First-principles data

| formula | system | theory | remark | Bader atomic charge Q of the attacked silicon centre [e] | Bader charge on the leaving O atom [e] | Bader charge q of the attacking H from the incoming molecule [e] | Bader charge on the transferred H atom [e] |
|---|---|---|---|---|---|---|---|
| organosilicate glass (SiCOH) with CH2 as a quarter of its bridges (modelled as Si32C16O48H32) | reaction Si-O + H2 → Si-H + H-O of one molecule with one Si-O bond, at one 1.62 Å bond picked for a low product, with the attacked Si bonded to 4 O, and the leaving O to 2 Si at an angle of 162° to the bond, with the molecule beside it, before it reacts | r²SCAN+rVV10 | the glass is a bond-switching model | 3.28 | -1.64 | 0.02 | -0.02 |